DFT results

monoclinic Cs₅KH₄F₂ (space group C2/m); HSE06 hybrid DFT; average distance d_avg from K to the 6 nearest atoms: 2.934 Å; average distance d_avg from Cs to the 6 nearest atoms: 3.118 Å